Computed values

| Crystal | Case | Method | Remark | Result |
|---|---|---|---|---|
| As DB (neighbors: 2 Ga, 1 In) with H added, close to the interface between Al2O3 and In0.5Ga0.5As(110) | 0.6 Å into the In0.5Ga0.5As from interface 1, its upper (110) face against Al2O3 | HISS | one site in one model; a metastable level in HSE06; a lower structure may be missing; the carrier is trapped on other atoms nearby; the same calculation in HSE06 missed its lab check | +1/0 trap level above the In0.5Ga0.5As valence band edge 0.00 eV |
| As vacancy near the pseudomorphic In0.5Ga0.5As/InP(001) interface | at a depth of 9.6 Å in the In0.5Ga0.5As from interface 2, with 2 Ga + 2 In as nearest neighbors | TASK | one site in one model; not converged with the cell's size; the same calculation in HSE06 missed its lab check | +1/-1 trap level above the In0.5Ga0.5As valence band edge 0.68 eV |